DD-RSH-CAM with spin-orbit coupling predicts that MgNiIn4Al4F30 (space group P-1) has a theoretical band-gap energy of 8.14 eV. DFT-HSE06 gives LaCuOS (space group P4/nmm) a theoretical band-gap energy of 2.89 eV. As measured, it has a band gap of 3.1 eV (298 K).